the aqueous cleavage of the Si-O bond of Si(OH)3-OPO(OH)2 (a cluster model of phosphosilicate glass) by H2F3⁻, 3 further explicit waters, etchant at 1 mol/L, associative path | ωB97M-V/SMD//B3LYP-D4 (remark: this method missed its lab check; the change with temperature is unreliable) | overall free-energy barrier ΔG‡ (80 °C, largest climb from the reactants or any earlier minimum) 38.4 kJ/mol | base-10 logarithm of the per-bond Eyring rate in s⁻¹ at 80 °C and an etchant concentration of 1 mol L⁻¹ 7.2
the aqueous cleavage of the Si-N bond of Si(NHSiH3)2(OH)-NHSiH3 (a cluster model of silicon nitride) by H2O2 (keeping its O-O bond), 3 further explicit waters, etchant at 1 mol/L, associative path | ωB97M-V/SMD//B3LYP-D4 (remark: this method missed its lab check; the change with temperature is unreliable; ωB97M-V's Si-N barriers are far below those from measured etch rates) | overall free-energy barrier ΔG‡ (80 °C, largest climb from the reactants or any earlier minimum) 107.1 kJ/mol | base-10 logarithm of the per-bond Eyring rate in s⁻¹ at 80 °C and an etchant concentration of 1 mol L⁻¹ -3.0
the aqueous cleavage of the Ti-O bond of Ti(OH)3-OTi(OH)3 (a cluster model of TiO2) by acid hydrolysis with H3O⁺, 1 further explicit water, etchant at 1 mol/L, hydrolysis | ωB97M-V/SMD//B3LYP-D4 (remark: this method missed its lab check; the change with temperature is unreliable; the metal has fewer neighbors than in many solids, so may react far more easily than its film; the metal may hold too few waters; with so few waters the barrier may be far off; ωB97M-V's barriers on metals are below measured ones; forms with a further bridge, which can be much lower, were left out) | overall free-energy barrier ΔG‡ (80 °C, largest climb from the reactants or any earlier minimum) 53.3 kJ/mol | base-10 logarithm of the per-bond Eyring rate in s⁻¹ at 80 °C and an etchant concentration of 1 mol L⁻¹ 5.0 | overall free-energy barrier ΔG‡ (160 °C, largest climb from the reactants or any earlier minimum) 55.9 kJ/mol | base-10 logarithm of the per-bond Eyring rate in s⁻¹ at 160 °C and an etchant concentration of 1 mol L⁻¹ 6.2
Ge–H bond oxidation in GeH$_2$(GeH$_3$)-H (germanium cluster model) by aqueous H$_2$SO$_5$, 1 mol dm⁻³ preassociated etchant, 3 further water molecules treated explicitly, oxidation in one elementary step | ωB97M-V/SMD//B3LYP-D4 (remark: this method missed its lab check; the change with temperature is unreliable; B3LYP-D4 and ωB97M-V disagree, so the saddle may be misplaced; probably too high, as this functional overestimates saddles with a long O-O bond; ωB97M-V's barriers for Ge and SiGe are far above those from measured etch rates) | overall free-energy barrier ΔG‡ (80 °C, largest climb from the reactants or any earlier minimum) 133.8 kJ/mol | log₁₀(k$_{TST}$/s⁻¹) per bond (80 °C, [preassociated etchant] = 1 M) -6.9 | overall free-energy barrier ΔG‡ (130 °C, largest climb from the reactants or any earlier minimum) 141.7 kJ/mol | log₁₀(k$_{TST}$/s⁻¹) per bond (130 °C, [preassociated etchant] = 1 M) -5.4
Ge–Ge bond-breaking reaction of NH$_4$⁺/HF$_2$⁻ with Ge(GeH$_3$)$_3$-GeH$_3$, a cluster model for germanium, in water, direct reaction with 1 M pre-associated etchant without forming an adduct, 3 extra explicit solvent waters | ωB97M-V/SMD//B3LYP-D4 (remark: this method missed its lab check; the change with temperature is unreliable; ωB97M-V's barriers for Ge and SiGe are far above those from measured etch rates) | overall free-energy barrier ΔG‡ (80 °C, largest climb from the reactants or any earlier minimum) 176.4 kJ/mol | log₁₀(k$_{TST}$/s⁻¹) per bond (80 °C, [preassociated etchant] = 1 M) -13.2
aqueous cleavage of the Si-O bond of Si(CH3)2-O in the ring Si(CH3)2O(SiH2O)3 (a cluster model of a low-k organosilicate) by water (helped by H3PO4), 3 extra explicit H2O, [etchant] = 1 M, direct route, no adduct | ωB97M-V/SMD//B3LYP-D4 (remark: this method missed its lab check; the change with temperature is unreliable) | overall free-energy barrier ΔG‡ (80 °C, largest climb from the reactants or any earlier minimum) 115.3 kJ/mol | base-10 logarithm of the per-bond Eyring rate in s⁻¹ at 80 °C and an etchant concentration of 1 mol L⁻¹ -4.2 | overall free-energy barrier ΔG‡ (160 °C, largest climb from the reactants or any earlier minimum) 131.2 kJ/mol | base-10 logarithm of the per-bond Eyring rate in s⁻¹ at 160 °C and an etchant concentration of 1 mol L⁻¹ -2.9
the aqueous cleavage of the Zn-O bond of Zn(OH)(H2O)2-OZn(OH)(H2O)2 (a cluster model of an oxide of In, Ga, Zn or Sn, such as IGZO or ITO) by two HF, 3 further explicit waters, etchant at 1 mol/L, its parts already together, a path on which the metal first binds the new group | ωB97M-V/SMD//B3LYP-D4 (remark: this method missed its lab check; the change with temperature is unreliable; the metal has fewer neighbors than in many solids, so may react far more easily than its film; the metal may hold too few waters; ωB97M-V's barriers on metals are below measured ones; forms with a further bridge, which can be much lower, were left out) | overall free-energy barrier ΔG‡ (80 °C, largest climb from the reactants or any earlier minimum) 39.1 kJ/mol | log₁₀(k$_{TST}$/s⁻¹) per bond (80 °C, [preassociated etchant] = 1 M) 7.1
solution-phase Si-Si bond oxidation of SiH(SiH$_3$)$_2$-SiH$_3$ (Si cluster model, oxidizer: H$_2$O$_2$, solvent: water), oxidation in a single concerted step, etchant 1 M, no additional explicit water | ωB97M-V/SMD//B3LYP-D4 (remark: this method missed its lab check; the change with temperature is unreliable) | overall free-energy barrier ΔG‡ (80 °C, largest climb from the reactants or any earlier minimum) 167.4 kJ/mol | base-10 logarithm of the per-bond Eyring rate in s⁻¹ at 80 °C and an etchant concentration of 1 mol L⁻¹ -11.9